crystal & symmetry & theory & result \\
\hline
La2Rh5InB2 & P4/mbm & r²SCAN & per-atom electron population of the occupied La(5d) states 2.2; barycentre of the filled part of the La 5d band referenced to the Fermi energy -3.34 eV; per-atom electron population of the occupied La(4f) states 0.3; barycentre of the filled part of the La 4f band referenced to the Fermi energy -2.40 eV; per-atom electron population of the occupied Rh(4d) states 8.2; barycentre of the filled part of the Rh 4d band referenced to the Fermi energy -2.78 eV \\
AuHfSi & No. 62 & r²SCAN & real part of the dielectric function at 633 nm 11; imaginary relative permittivity (2nk) at 633 nm 22 \\
C14H18Cl2CrN2 & No. 2 & r²SCAN+rVV10 & E above hull 133 meV per atom; cohesive energy 4.70 eV/atom; mass per unit volume 1.55 g/cc \\
GaCuPdSc & No. 216 & r²SCAN & reflectance at a wavelength of 450 nm 32 %; reflectance at a wavelength of 550 nm 46 %; reflectance at a wavelength of 633 nm 65 %; reflectance at a wavelength of 650 nm 66 % \\